{"compound": "cubic Mg₂SiO₄ (magnesium orthosilicate)", "space_group": "#227", "experimental value": "Mg2SiO4 (forsterite, Pnma): band gap 8.7 eV (300 K, normal-incidence specular reflectance)", "method": "AM05", "calculated Eg [eV]": 5.0}